First-principles data

silicon-hydrogen glass (76 at.% Si and 24 at.% H, 2.129 g/cm3) was studied in r2SCAN+rVV10 (remark: a learned potential made the glass), where its harmonic phonon specific heat at 500 K equals 0.960 J/g·K and its harmonic phonon specific heat at 600 K equals 0.998 J/g·K.

Within r2SCAN+rVV10, Zr0.37Al0.34Ta0.29O1.98 glass (remark: a learned potential made the glass) is found to have a harmonic phonon specific heat at 100 K of 0.155 J/g·K, a harmonic phonon specific heat at 150 K of 0.245 J/g·K, a harmonic phonon specific heat at 200 K of 0.318 J/g·K, a harmonic phonon specific heat at 250 K of 0.374 J/g·K, a harmonic phonon specific heat at 300 K of 0.417 J/g·K and a harmonic phonon specific heat at 400 K of 0.474 J/g·K.

silicon oxynitride glass (N/(N+O) = 0.77) was studied in r2SCAN+rVV10 (remark: a learned potential made the glass), where its harmonic phonon specific heat at 100 K equals 0.169 J/g·K, its harmonic phonon specific heat at 150 K equals 0.320 J/g·K, its harmonic phonon specific heat at 200 K equals 0.460 J/g·K, its harmonic phonon specific heat at 250 K equals 0.585 J/g·K, its harmonic phonon specific heat at 300 K equals 0.690 J/g·K and its harmonic phonon specific heat at 400 K equals 0.850 J/g·K.

Within r2SCAN+rVV10, silicon aluminum zirconium oxynitride glass (Al/(Si+Al+Zr) = 0.21, Zr/(Si+Al+Zr) = 0.14, N/(N+O) = 0.51) (remark: a learned potential made the glass) is found to have a harmonic phonon specific heat at 500 K of 0.843 J/g·K and a harmonic phonon specific heat at 600 K of 0.897 J/g·K.

Within r2SCAN meta-GGA, amorphous Ti43Zr30Si27 (remark: a learned potential made the glass) is found to have a harmonic phonon specific heat at 100 K of 0.236 J/g·K, a harmonic phonon specific heat at 150 K of 0.321 J/g·K, a harmonic phonon specific heat at 200 K of 0.367 J/g·K, a harmonic phonon specific heat at 250 K of 0.393 J/g·K, a harmonic phonon specific heat at 300 K of 0.408 J/g·K and a harmonic phonon specific heat at 400 K of 0.425 J/g·K.

carbon-hydrogen glass (56 at.% C and 44 at.% H, 2.308 g/cm3) was studied in r2SCAN+rVV10 (remark: a learned potential made the glass; the glass is under strong stress), where its harmonic phonon specific heat at 100 K equals 0.130 J/g·K, its harmonic phonon specific heat at 150 K equals 0.285 J/g·K, its harmonic phonon specific heat at 200 K equals 0.464 J/g·K, its harmonic phonon specific heat at 250 K equals 0.658 J/g·K, its harmonic phonon specific heat at 300 K equals 0.863 J/g·K and its harmonic phonon specific heat at 400 K equals 1.26 J/g·K.

Within r2SCAN+rVV10, Ge0.44S0.23Sb0.21Se0.12 glass (remark: a learned potential made the glass) is found to have a harmonic phonon specific heat at 500 K of 0.327 J/g·K and a harmonic phonon specific heat at 600 K of 0.330 J/g·K.

Within r2SCAN+rVV10, amorphous Sb6Se94 (remark: a learned potential made the glass) is found to have a harmonic phonon specific heat at 100 K of 0.226 J/g·K, a harmonic phonon specific heat at 150 K of 0.262 J/g·K, a harmonic phonon specific heat at 200 K of 0.279 J/g·K, a harmonic phonon specific heat at 250 K of 0.288 J/g·K, a harmonic phonon specific heat at 300 K of 0.293 J/g·K and a harmonic phonon specific heat at 400 K of 0.299 J/g·K.

amorphous La88Al12 oxide was studied in r2SCAN+rVV10 (remark: a learned potential made the glass), where its harmonic phonon specific heat at 100 K equals 0.179 J/g·K, its harmonic phonon specific heat at 150 K equals 0.250 J/g·K, its harmonic phonon specific heat at 200 K equals 0.297 J/g·K, its harmonic phonon specific heat at 250 K equals 0.328 J/g·K, its harmonic phonon specific heat at 300 K equals 0.350 J/g·K and its harmonic phonon specific heat at 400 K equals 0.375 J/g·K.

silicon magnesium oxynitride glass (Mg/(Si+Mg) = 0.2, N/(N+O) = 0.16) was studied in r2SCAN+rVV10 (remark: a learned potential made the glass), where its harmonic phonon specific heat at 500 K equals 0.987 J/g·K and its harmonic phonon specific heat at 600 K equals 1.05 J/g·K.

Within r2SCAN+rVV10, silicon-boron-carbon-hydrogen glass (24 at.% Si, 13 at.% B, 57 at.% C and 6 at.% H, 2.002 g/cm3) (remark: a learned potential made the glass) is found to have a harmonic phonon specific heat at 500 K of 1.19 J/g·K and a harmonic phonon specific heat at 600 K of 1.29 J/g·K.

In0.32Sn0.28Zn0.2Zr0.2O1.64 glass was studied in r2SCAN+rVV10 (remark: a learned potential made the glass), where its harmonic phonon specific heat at 100 K equals 0.174 J/g·K, its harmonic phonon specific heat at 150 K equals 0.257 J/g·K, its harmonic phonon specific heat at 200 K equals 0.321 J/g·K, its harmonic phonon specific heat at 250 K equals 0.368 J/g·K, its harmonic phonon specific heat at 300 K equals 0.401 J/g·K and its harmonic phonon specific heat at 400 K equals 0.443 J/g·K.

non-crystalline Co0.77B0.12P0.11 was studied in r2SCAN meta-GGA (remark: a learned potential made the glass), where its harmonic phonon specific heat at 100 K equals 0.229 J/g·K, its harmonic phonon specific heat at 150 K equals 0.323 J/g·K, its harmonic phonon specific heat at 200 K equals 0.378 J/g·K, its harmonic phonon specific heat at 250 K equals 0.412 J/g·K, its harmonic phonon specific heat at 300 K equals 0.434 J/g·K and its harmonic phonon specific heat at 400 K equals 0.459 J/g·K.

Within r2SCAN meta-GGA, non-crystalline Fe0.75Co0.15B0.1 (remark: a learned potential made the glass; some cells are partly ordered) is found to have a harmonic phonon specific heat at 500 K of 0.463 J/g·K and a harmonic phonon specific heat at 600 K of 0.469 J/g·K.

amorphous W67N33 was studied in r2SCAN meta-GGA (remark: a learned potential made the glass), where its harmonic phonon specific heat at 500 K equals 0.181 J/g·K and its harmonic phonon specific heat at 600 K equals 0.185 J/g·K.

Within r2SCAN+rVV10, Sn0.64Ga0.27Mg0.09O1.78 glass (remark: a learned potential made the glass) is found to have a harmonic phonon specific heat at 500 K of 0.490 J/g·K and a harmonic phonon specific heat at 600 K of 0.507 J/g·K.

Si-N glass (38 at.% N, balance Si, 2.821 g/cm3) was studied in r2SCAN+rVV10 (remark: a learned potential made the glass), where its harmonic phonon specific heat at 100 K equals 0.207 J/g·K, its harmonic phonon specific heat at 150 K equals 0.366 J/g·K, its harmonic phonon specific heat at 200 K equals 0.503 J/g·K, its harmonic phonon specific heat at 250 K equals 0.615 J/g·K, its harmonic phonon specific heat at 300 K equals 0.704 J/g·K and its harmonic phonon specific heat at 400 K equals 0.828 J/g·K.

In0.72Ga0.12Sn0.09Zn0.07O1.51 glass was studied in r2SCAN+rVV10 (remark: a learned potential made the glass), where its harmonic phonon specific heat at 100 K equals 0.172 J/g·K, its harmonic phonon specific heat at 150 K equals 0.248 J/g·K, its harmonic phonon specific heat at 200 K equals 0.306 J/g·K, its harmonic phonon specific heat at 250 K equals 0.348 J/g·K, its harmonic phonon specific heat at 300 K equals 0.378 J/g·K and its harmonic phonon specific heat at 400 K equals 0.415 J/g·K.

non-crystalline Ni0.68Si0.27Ta0.05 was studied in r2SCAN meta-GGA (remark: a learned potential made the glass), where its harmonic phonon specific heat at 100 K equals 0.217 J/g·K, its harmonic phonon specific heat at 150 K equals 0.301 J/g·K, its harmonic phonon specific heat at 200 K equals 0.349 J/g·K, its harmonic phonon specific heat at 250 K equals 0.377 J/g·K, its harmonic phonon specific heat at 300 K equals 0.395 J/g·K and its harmonic phonon specific heat at 400 K equals 0.414 J/g·K.

Se0.53Sb0.34As0.13 glass was studied in r2SCAN+rVV10 (remark: a learned potential made the glass), where its harmonic phonon specific heat at 100 K equals 0.203 J/g·K, its harmonic phonon specific heat at 150 K equals 0.234 J/g·K, its harmonic phonon specific heat at 200 K equals 0.247 J/g·K, its harmonic phonon specific heat at 250 K equals 0.254 J/g·K, its harmonic phonon specific heat at 300 K equals 0.258 J/g·K and its harmonic phonon specific heat at 400 K equals 0.263 J/g·K.

amorphous Si62C38 at 2.555 g/cm³ was studied in r2SCAN+rVV10 (remark: a learned potential made the glass), where its harmonic phonon specific heat at 500 K equals 0.960 J/g·K and its harmonic phonon specific heat at 600 K equals 1.01 J/g·K.

Within r2SCAN+rVV10, Ge0.5Ta0.5O2.25 glass (remark: a learned potential made the glass) is found to have a harmonic phonon specific heat at 500 K of 0.431 J/g·K and a harmonic phonon specific heat at 600 K of 0.449 J/g·K.

Within r2SCAN meta-GGA, non-crystalline Fe0.62B0.26Nb0.12 (remark: a learned potential made the glass) is found to have a harmonic phonon specific heat at 100 K of 0.211 J/g·K, a harmonic phonon specific heat at 150 K of 0.306 J/g·K, a harmonic phonon specific heat at 200 K of 0.365 J/g·K, a harmonic phonon specific heat at 250 K of 0.404 J/g·K, a harmonic phonon specific heat at 300 K of 0.431 J/g·K and a harmonic phonon specific heat at 400 K of 0.462 J/g·K.

boron-carbon-hydrogen glass (40 at.% B, 55 at.% C and 5 at.% H, 2.449 g/cm3) was studied in r2SCAN+rVV10 (remark: a learned potential made the glass), where its harmonic phonon specific heat at 100 K equals 0.140 J/g·K, its harmonic phonon specific heat at 150 K equals 0.320 J/g·K, its harmonic phonon specific heat at 200 K equals 0.526 J/g·K, its harmonic phonon specific heat at 250 K equals 0.733 J/g·K, its harmonic phonon specific heat at 300 K equals 0.926 J/g·K and its harmonic phonon specific heat at 400 K equals 1.25 J/g·K.

Within r2SCAN+rVV10, Si0.68Ca0.26Mg0.06O1.68 glass (remark: a learned potential made the glass) is found to have a harmonic phonon specific heat at 500 K of 0.939 J/g·K and a harmonic phonon specific heat at 600 K of 0.992 J/g·K.

Within r2SCAN+rVV10, melt-quenched amorphous In$_{0.4}$Ga$_{0.26}$Sn$_{0.23}$Zn$_{0.11}$O$_{x}$ (remark: a learned potential made the glass) is found to have a harmonic phonon specific heat at 100 K of 0.174 J/g·K, a harmonic phonon specific heat at 150 K of 0.256 J/g·K, a harmonic phonon specific heat at 200 K of 0.318 J/g·K, a harmonic phonon specific heat at 250 K of 0.365 J/g·K, a harmonic phonon specific heat at 300 K of 0.398 J/g·K and a harmonic phonon specific heat at 400 K of 0.441 J/g·K.

Te0.56S0.2Sb0.15Se0.09 glass was studied in r2SCAN+rVV10 (remark: a learned potential made the glass), where its harmonic phonon specific heat at 500 K equals 0.238 J/g·K and its harmonic phonon specific heat at 600 K equals 0.239 J/g·K.

amorphous Fe67Co18B8P7 was studied in r2SCAN meta-GGA (remark: a learned potential made the glass), where its harmonic phonon specific heat at 500 K equals 0.469 J/g·K and its harmonic phonon specific heat at 600 K equals 0.475 J/g·K.

B0.61P0.22Ca0.17O1.64 glass was studied in r2SCAN+rVV10 (remark: a learned potential made the glass), where its harmonic phonon specific heat at 500 K equals 1.06 J/g·K and its harmonic phonon specific heat at 600 K equals 1.14 J/g·K.

Within r2SCAN+rVV10, Sb0.59Te0.28Si0.08Se0.05 glass (remark: a learned potential made the glass) is found to have a harmonic phonon specific heat at 100 K of 0.172 J/g·K, a harmonic phonon specific heat at 150 K of 0.193 J/g·K, a harmonic phonon specific heat at 200 K of 0.203 J/g·K, a harmonic phonon specific heat at 250 K of 0.208 J/g·K, a harmonic phonon specific heat at 300 K of 0.211 J/g·K and a harmonic phonon specific heat at 400 K of 0.215 J/g·K.

Te0.5Se0.29Ge0.21 glass was studied in r2SCAN+rVV10 (remark: a learned potential made the glass), where its harmonic phonon specific heat at 100 K equals 0.185 J/g·K, its harmonic phonon specific heat at 150 K equals 0.212 J/g·K, its harmonic phonon specific heat at 200 K equals 0.225 J/g·K, its harmonic phonon specific heat at 250 K equals 0.231 J/g·K, its harmonic phonon specific heat at 300 K equals 0.235 J/g·K and its harmonic phonon specific heat at 400 K equals 0.239 J/g·K.

Si0.51Ca0.22B0.14Al0.13O1.65 glass was studied in r2SCAN+rVV10 (remark: a learned potential made the glass), where its harmonic phonon specific heat at 500 K equals 0.967 J/g·K and its harmonic phonon specific heat at 600 K equals 1.03 J/g·K.